* MoO3 (Pmc21): r²SCAN ρ<sub>calc</sub> 4.38 g/cm³, cohesive energy 5.59 eV/atom [expt.: MoO3 (Pnma): density 4.7 g/cm³ (298 K); MoO3 (orthorhombic, Pnma): cohesive energy 5.535 eV per atom (atomization energy at 0 K)]
* As<sub>2</sub>CaNi<sub>2</sub> (I4/mmm, tetragonal): r²SCAN ρ<sub>calc</sub> 6.25 g/cm³, energy relative to competing phases -20 meV/atom, cohesive energy 4.15 eV/atom, DOS(E<sub>F</sub>) 0.46 per eV per atom
* NbTa<sub>2</sub> (Cmme, orthorhombic): r²SCAN ρ<sub>calc</sub> 13.95 g/cm³, energy relative to competing phases 6 meV/atom, cohesive energy 7.45 eV/atom, DOS(E<sub>F</sub>) 1.30 per eV per atom
* CdNi<sub>3</sub>Zn<sub>2</sub> (P4/mmm, tetragonal): r²SCAN ρ<sub>calc</sub> 9.22 g/cm³, energy relative to competing phases 35 meV/atom, cohesive energy 3.14 eV/atom, DOS(E<sub>F</sub>) 0.33 per eV per atom
* Be<sub>3</sub>GeTh<sub>2</sub> (P-6m2, hexagonal): r²SCAN ρ<sub>calc</sub> 8.25 g/cm³, energy relative to competing phases 116 meV/atom, cohesive energy 4.83 eV/atom, DOS(E<sub>F</sub>) 0.81 per eV per atom
* Be7NbO9F (P21), no spin: r²SCAN ρ<sub>calc</sub> 3.65 g/cm³, cohesive energy 6.29 eV/atom
* CN (Pnnm, orthorhombic): r²SCAN ρ<sub>calc</sub> 3.51 g/cm³, energy relative to competing phases 404 meV/atom, cohesive energy 5.81 eV/atom
* ordered Mg<sub>0.5</sub>Hg<sub>0.5</sub> (Pm-3m, cubic): GGA-PBE ρ<sub>calc</sub> 8.70 g/cm³, energy relative to competing phases -48 meV/atom, cohesive energy 1.07 eV/atom, DOS(E<sub>F</sub>) 0.35 per eV per atom
* Hg<sub>2</sub>LuNaO<sub>4</sub> (Pmma, orthorhombic): r²SCAN ρ<sub>calc</sub> 8.41 g/cm³, cohesive energy 3.95 eV/atom
* BaI<sub>2</sub> (P-3m1, trigonal): r2SCAN+rVV10 ρ<sub>calc</sub> 4.23 g/cm³, cohesive energy 3.70 eV/atom [expt.: BaI2 (C23, Pnma): density 5.15 g/cm³; BaI2 (Pnma): cohesive energy 237 kcal/mol]
* Cl<sub>8</sub>I<sub>3</sub>Sb (P-1, triclinic): r2SCAN+rVV10 ρ<sub>calc</sub> 3.50 g/cm³, energy relative to competing phases -14 meV/atom, cohesive energy 2.07 eV/atom
* O<sub>3</sub>PbPo (R3c, rhombohedral): r²SCAN ρ<sub>calc</sub> 9.38 g/cm³, cohesive energy 3.82 eV/atom
* AlBe<sub>2</sub>Ti<sub>2</sub> (Fdd2, orthorhombic): r²SCAN ρ<sub>calc</sub> 3.49 g/cm³, energy relative to competing phases 116 meV/atom, cohesive energy 4.32 eV/atom, DOS(E<sub>F</sub>) 0.54 per eV per atom
* BaBi<sub>2</sub>O<sub>9</sub>Sb<sub>2</sub> (I4/mmm, tetragonal): r²SCAN ρ<sub>calc</sub> 8.19 g/cm³, energy relative to competing phases 94 meV/atom, cohesive energy 4.36 eV/atom
* B<sub>2</sub>Ba<sub>3</sub>Ir<sub>2</sub> (I4/mcm, tetragonal): r²SCAN ρ<sub>calc</sub> 7.20 g/cm³, energy relative to competing phases 135 meV/atom, cohesive energy 5.00 eV/atom, DOS(E<sub>F</sub>) 0.56 per eV per atom
* ferruccite (BF<sub>4</sub>Na): r²SCAN ρ<sub>calc</sub> 2.62 g/cm³, energy relative to competing phases -196 meV/atom, cohesive energy 4.98 eV/atom [expt.: density 2.47 g/cm³ (293.15 K)]
* BaPPt (P2<sub>1</sub>3, cubic): r²SCAN ρ<sub>calc</sub> 8.51 g/cm³, energy relative to competing phases -142 meV/atom, cohesive energy 4.96 eV/atom, DOS(E<sub>F</sub>) 0.31 per eV per atom
* AsCuMg (P6<sub>3</sub>mc, hexagonal): r²SCAN ρ<sub>calc</sub> 5.51 g/cm³
* Cl<sub>6</sub>Rb<sub>2</sub>Th (P-3m1, trigonal): r2SCAN+rVV10 ρ<sub>calc</sub> 3.70 g/cm³, energy relative to competing phases 40 meV/atom, cohesive energy 4.26 eV/atom
* InGaS2 (P-1): r2SCAN+rVV10 ρ<sub>calc</sub> 4.56 g/cm³, energy relative to competing phases 82 meV/atom, cohesive energy 3.62 eV/atom
* Cu<sub>4</sub>I<sub>2</sub>S (P2<sub>1</sub>, monoclinic): r2SCAN+D4 ρ<sub>calc</sub> 5.87 g/cm³, energy relative to competing phases 39 meV/atom
* berlinite (AlO<sub>4</sub>P) (P3<sub>1</sub>21, trigonal): r²SCAN ρ<sub>calc</sub> 2.61 g/cm³, energy relative to competing phases -81 meV/atom, cohesive energy 5.92 eV/atom [expt.: density 2.56 g/cm³ (berlinite)]
* Ba<sub>3</sub>NiO<sub>4</sub> (Immm, orthorhombic): r2SCAN+U+rVV10 ρ<sub>calc</sub> 6.41 g/cm³, energy relative to competing phases 39 meV/atom
* O<sub>3</sub>SeSr (Pnma, orthorhombic): r²SCAN ρ<sub>calc</sub> 4.28 g/cm³, cohesive energy 4.57 eV/atom